Task: estimate the HSE06 result for ScCoIr2B2 (Cccm) (+1% biaxial strain in the (010) plane).
Answer: V/N 12.1 Å^3/atom

Task: estimate the GFN1-xTB (tight binding) result for Zr₃SSe₅ (P3m1, trigonal) (at 2 GPa) (remark: doubtful: it relaxed to a cell whose proportions differ from the given one's by over 8%).
Answer: lowest optical phonon frequency at Γ (imaginary shown as negative) 22.40 cm^-1

Q: What does BEEF-vdW give for Li₂Ba₂ZrSe₃S₂ (C2/m, monoclinic)?
A: The V/N is 25.8 Å^3/atom.

Task: estimate the LDA result for SrAgTeCl (P4/nmm, tetragonal).
Answer: CBM effective mass 0.19 mₑ